formula; system; method; remark; result
bare tungsten(110); methanesulfonic acid adsorbed, 1.13 nm² slab cell, gas phase at 10 Pa; transition-state theory on r²SCAN+rVV10; a lower, reacted state exists; log10 θeq of the intact molecule at 250 °C, neglecting reactions -1.5
gaseous ZrCl3(NHMe); name: trichloro(methylamido)zirconium; CCSD(T)//ωB97X-D3(BJ); not checked against measurements; "ionisation energy (vertical) 9.84 eV; adiabatic ionization energy 9.11 eV; vertical electron affinity (VEA) 0.41 eV; adiabatic electron affinity 0.96 eV; vertical detachment energy (VDE) of the anion 1.52 eV"
gas-phase dissociative electron attachment e⁻ + AlMe(OEt) → Al(OEt) + CH3⁻; -; ωB97M-V//ωB97X-D3(BJ); not checked against measurements; thermochemical threshold at 0 K 1.19 eV
third transition state in the aqueous cleavage of the Si-N bond of Si(NH2)2F-NH2 (a cluster model of silicon nitride) by F⁻; "3 further explicit waters, etchant at 1 mol/L, associative path; at this point: Si-F forms"; B3LYP-D4/C-PCM; -; "Si–N(leaving group) distance 1.993 Å; imaginary frequency (absolute value) 165 cm-1; Si-F distance (forming bond) 2.290 Å; angle between the incoming and leaving groups at the reaction center 78 degrees"
clean α-Al2O3(0001) surface; "etch step *Al + *OH + HF(g) → *Al-F + H2O(g) (HF turning OH into H2O; once the site has reacted with 1 HF), A = 1.37 nm² per surface cell"; rev-vdW-DF2//r²SCAN+rVV10; "not checked against measurements; a surface atom is also pulled from its site"; "E_rxn, isolated reactants to isolated products 1.52 eV; reaction energy from the separated reactants to the adsorbed products, before desorption 0.29 eV"
gaseous SiMe2(NC4H8); name: dimethyl(pyrrolidino)silicon; binary-encounter-Bethe (BEB) theory on Hartree-Fock orbitals with an ωB97M-V threshold; not checked against measurements; "Maxwell-averaged electron ionisation rate coefficient ⟨σv⟩ at Te = 2 eV 1.2e-15 m³/s; Maxwell-averaged electron ionisation rate coefficient ⟨σv⟩ at Te = 3 eV 6e-15 m³/s; Maxwell-averaged electron ionisation rate coefficient ⟨σv⟩ at Te = 5 eV 3.1e-14 m³/s; Maxwell-averaged electron ionisation rate coefficient ⟨σv⟩ at Te = 10 eV 1.5e-13 m³/s"
vacuum-separated ZrO2 (101) slab containing 8 cation planes and constructed from the non-centrosymmetric orthorhombic structure (space group Pca2_1); polarization along c, H2O adsorbed on both sides, 4 per side per 37 Å² surface cell; one-shot HSE06 on r²SCAN+rVV10 orbitals and geometries; "not checked against measurements; it may have no barrier to the lower form; some molecules are loosely bound and turn easily; sensitive to the arrangement of H; only metastable"; ionisation energy minus that of the adsorbate-free film (taken from the bulk valence band edge, mean of both sides) -0.71 eV
gas-phase dissociation Zr(OMe)3(SMe) → Zr(OMe)3 + SMe; -; r²SCAN-D4//ωB97X-D3(BJ); not checked against measurements; D_0 3.54 eV
a-HfO2 with a surface OH coverage of 6.7 per nm²; reaction Hf(MeCp)2Me(OMe) → Hf(MeCp)2(OMe)* + Me* (Hf(MeCp)2Me(OMe) = methoxo(methyl)bis(methylcyclopentadienyl)hafnium), 1.19 nm² slab cell, gas phase at 10 Pa; transition-state theory on ωB97M-V//r²SCAN+rVV10; "r2SCAN+rVV10 missed its lab check on sticking probabilities; a lower path may exist; one patch of a glass that a learned potential made; other bonds change too; the product can fall back, so it assumes a further step that takes 1 s; with estimated vibrations"; "log10(net TOF / s⁻¹) at 150 °C, without competing reactions -9.3; log10(net TOF / s⁻¹) at 250 °C, without competing reactions -7.3; log10(net TOF / s⁻¹) at 350 °C, without competing reactions -8.7; log10(net TOF / s⁻¹) at 450 °C, without competing reactions -9.8"
monoclinic HfO2(010) between W(110) electrodes; "O atom (bonded to 3 Hf at 2.03 to 2.15 Å; 4.4 Å into the monoclinic HfO2(010) from the electrode's outer plane) in a stack"; LAK ΔSCF on r²SCAN geometries; "atoms' shifts narrowly missed their lab check; one small model of the interface; the shift's zero is unsure by a few tenths of an eV"; ΔEB(O 1s) relative to the m-HfO2(010) average taken 3–5.5 Å from the metal electrode 0.02 eV
dissociative electron ionisation of an isolated MoOI2 molecule into MoI2⁺, atomic oxygen and 2 outgoing electrons; -; B2GP-PLYP-D3(BJ)//ωB97X-D3(BJ); not checked against measurements; thermochemical threshold at 0 K 14.81 eV
bare Ru(0001); "band of the antisymmetric Ru-O stretch of O bonded to C and three Ru (mixed with the skeletal bend at Ru bonded to O and 9 Ru; 2 modes per cell) at the reacting site before the step OMe* + H* → MeOH (earlier: MeOH dissociates at a bond to H), 1.0 nm² cell"; DFT-PBEsol; not checked against measurements; IR intensity per cell with the field normal to the surface 0.3 km/mol
amorphous SiO2 surface at a coverage of 4.1 OH per nm²; "surface O atom (bonded to H and Si, and to Hf of the adsorbate; donating an H bond to O; 1.3 Å below the adsorbate-free surface's top heavy atom; one of 2 alike) beside intact adsorbed HfCl4, adsorbed at an areal density of 0.69/nm²"; PBEsol ΔSCF on r²SCAN+rVV10 geometries; "its lab check passed, but had no case like this; one small patch, and a learned potential made the glass; the surface is metastable, as it has a lower form"; "O 1s core-level binding energy (CLBE, from the surface's pre-adsorption vacuum level, aligned to one measured peak) 538.98 eV; O 1s binding energy shift relative to the substrate peak 0.81 eV"
gaseous SnCl2(C2H4); name: dichloro(ethylene)tin; binary-encounter-Bethe (BEB) theory on Hartree-Fock orbitals with an ωB97M-V threshold; not checked against measurements; "total electron-impact ionization cross section at 10 eV 0.111 Å²; total electron-impact ionization cross section at 12 eV 0.635 Å²; total electron-impact ionization cross section at 15 eV 2.73 Å²; total electron-impact ionization cross section at 20 eV 6.42 Å²; total electron-impact ionization cross section at 30 eV 11.3 Å²; total electron-impact ionization cross section at 50 eV 14.9 Å²"
dissociation of adsorbed H2O into OH* and H* on Si-terminated NbSi2(10-12); -; harmonic transition-state theory on RPBE//rev-vdW-DF2; a lower path, on which other bonds change too, may exist; "log10 of the rate constant of the forward reaction in s⁻¹ at 200 °C 4.9; log10 of the rate constant of the forward reaction in s⁻¹ at 300 °C 6.0; log10 of the rate constant of the forward reaction in s⁻¹ at 400 °C 6.9; lg(k_rev/s⁻¹) at 300 °C, site-normalised, unit coverages -2.4; log10 of the reactive sticking coefficient at 300 °C -8.5"
bare Mo(110); "reaction MoCl5 → MoCl5* (between the inhibitors) at a full inhibitor layer of 1-octanethiol (bound by OctSH → C8H17S* + ½ H2; 5.9 per nm²), less one molecule per cell,, 1.54 nm² cell"; rev-vdW-DF2//r²SCAN+rVV10; "not checked against measurements; the adsorbed precursor is ionized, so this holds only at about one per cell; the inhibitors move aside, over an unknown barrier; the reference layer relaxed to a lower form; the top may be a constrained point on the way into the layer"; energy barrier with respect to the adsorbed state 1.18 eV
carbon–sodium neutral-atom pair in isolation; head-on impact, CM-frame energies, lowest electronic state obtained; scalar-relativistic PBE0; not checked against measurements; "distance of closest approach r0 at E = 1000 eV 0.258 Å; distance of closest approach r0 at E = 3000 eV 0.1402 Å"
the gas-phase dissociation PH2Cl → PH2 + Cl; -; ωB97M-V//ωB97X-D3(BJ); not checked against measurements; D_0 3.38 eV
hydrogen loss from adsorbed CH2NH (CH2NH* → CH2N* + H*) on the Mo/Si-terminated (110) slab of tetragonal MoSi2; -; rev-vdW-DF2; -; "length of the breaking N-H bond in the transition state 1.43 Å; magnitude of the TS imaginary frequency with the slab atoms held fixed 1431 cm-1; net atomic Bader charges summed over the adsorbate in the transition state -1.22 e; ΔZPE‡ (forward) -0.20 eV"
B occupying Si sites at the coincidence-lattice interface of tetragonal MoSi2(110) against Ti-terminated TiN(111); one impurity atom per 0.71 nm², near-coincidence match of 4:9 surface cells, in-plane rotation 0.1°, misfit accommodated by straining TiN 0.9% and 0.6%; DFT-r2SCAN; "this method missed its lab check; an idealized interface, with no sites tried inside the TiN; the conductor would break within itself first"; "change in Griffith work of interfacial separation per solute atom (Rice-Wang, negative if embrittling), solute on the MoSi2 fracture surface 0.59 eV; areal change in work of separation caused by the solute (negative if embrittling), solute on the MoSi2 fracture surface 0.13 J/m^2"
an NbOI2-type monolayer of NbOCl2; at +1% biaxial strain, relaxed from a polar start; DFT (LDA); the same calculation in r2SCAN+rVV10 missed its lab check; polar displacement of the metals along the metal-oxygen chain axis 0.104 Å
InGaZnO4 in the amorphous state; "Ga atom (neighbours O at 1.91, 1.95, 2.06 and 2.06 Å; H at 1.57 Å; nearest metal Ga at 2.94 Å; 1.57 Å from the defect) at an O vacancy holding one H (charge +1; as H on metal; the missing O was bonded to 2 Ga and 1 Zn; nearest metals Ga at 1.9 Å, Zn at 2.4 Å, Ga at 2.9 Å, Ga at 3.0 Å and In at 3.5 Å)"; LAK on r²SCAN geometries; "such values missed their lab check; a learned potential made the glass"; "C_Q (e²qQ/h) of ⁷¹Ga -21.5 MHz; EFG tensor asymmetry 0.65"
wurtzite GaN in which Zn replaces 4.17% of the cations and O replaces 4.17% of the anions; fully relaxed, single Ga46Zn2N46O2 SQS; r²SCAN+rVV10; not checked against measurements; "unit-cell edge length a 3.180 Å; unit-cell parameter c 5.177 Å"
hydrogenated amorphous silicon carbonitride (a-SiCN:H, 39 at.% H, Si36N22C28H54 cell); one H2 molecule, TS at the bottleneck of a single cell, center 2.03 Å from the nearest atom of the guest-free glass, closest contact d(H···H) = 2.22 Å; r²SCAN+rVV10; the glass is a bond-switching model; "ω_harm of the guest (highest mode, fixed host) 4380 cm-1; harmonic vibrational frequency of the guest's 2nd highest mode with the glass atoms frozen 430 cm-1; 3rd largest harmonic wavenumber of the guest species with the host immobilized 290 cm-1; 4th highest harmonic vibrational wavenumber of the guest in the rigid glass 240 cm-1; 5th highest harmonic vibrational wavenumber of the guest in the rigid glass 170 cm-1"